{"compound": "CaBaSi4", "space_group": "P2/m", "system": "+2% uniaxial strain along [010]", "method": "optB88-vdW", "density of states within about 0.2 eV of the Fermi level [states/eV per atom]": 0.194}
{"compound": "SrPdCdGa2", "space_group": "P4/nmm", "method": "rev-vdW-DF2", "remark": "doubtful: the k-mesh, or the interpolation on it, may be too coarse", "density of states within about 0.2 eV of the Fermi level [states/eV per atom]": 0.496}
{"compound": "Hf2TiN3", "space_group": "Immm", "method": "PBEsol", "density of states within about 0.2 eV of the Fermi level [states/eV per atom]": 0.376}
{"compound": "Sr2PtO2S2", "space_group": "Imm2", "system": "+1% uniaxial strain along [001], other dimensions held", "method": "PBEsol", "remark": "doubtful", "density of states within about 0.2 eV of the Fermi level [states/eV per atom]": 0.150}
{"compound": "CuC6", "space_group": "P6/mmm", "system": "on the lattice of AuC6", "method": "PBEsol", "density of states within about 0.2 eV of the Fermi level [states/eV per atom]": 0.182}
{"compound": "rock-salt titanium mononitride", "method": "PBEsol", "density of states within about 0.2 eV of the Fermi level [states/eV per atom]": 0.403, "mean Fermi velocity [10⁵ m/s]": 7.327, "shear modulus (Hill average) [GPa]": 199.4, "Young's modulus (Hill average) [GPa]": 489.9, "elastic constant C11 [GPa]": 640.1, "elastic constant C12 [GPa]": 131.0, "experiment": "shear modulus 173 GPa (Brillouin scattering), Young's modulus 345 GPa, C11 625 GPa (cubic), C12 171 GPa (cubic)"}
{"compound": "GST124", "space_group": "R-3m", "system": "-1% uniaxial strain along [1-100]", "method": "r²SCAN+rVV10", "remark": "doubtful", "density of states within about 0.2 eV of the Fermi level [states/eV per atom]": 0.307}
{"compound": "CoWTa", "space_group": "P3m1", "system": "on the lattice of TaWMo", "method": "r2SCAN", "density of states within about 0.2 eV of the Fermi level [states/eV per atom]": 1.009, "mean Fermi velocity [10⁵ m/s]": 2.993, "spin polarisation near the Fermi level [%]": -0.03, "largest spin moment on one atom [μB]": 1.922}
{"compound": "CoRu5NbTa", "space_group": "Pmm2", "method": "PBE", "density of states within about 0.2 eV of the Fermi level [states/eV per atom]": 1.153, "spin polarisation near the Fermi level [%]": -7.01, "largest spin moment on one atom [μB]": 0.309}
{"compound": "PbB2CGe", "space_group": "Ima2", "system": "at 9 GPa", "method": "PBEsol", "density of states within about 0.2 eV of the Fermi level [states/eV per atom]": 0.152}
{"compound": "Ir2TiHfSi4", "space_group": "Pm", "system": "-1% uniaxial strain along [010]", "method": "PBEsol", "density of states within about 0.2 eV of the Fermi level [states/eV per atom]": 0.547, "energy relative to the unstrained cell [meV/atom]": 0.739, "uniaxial stress, positive in tension [GPa]": -1.434}
{"compound": "B2 HfIr", "space_group": "Pm-3m", "method": "LDA (VWN)", "remark": "doubtful", "density of states within about 0.2 eV of the Fermi level [states/eV per atom]": 0.986, "mean Fermi velocity [10⁵ m/s]": 5.135}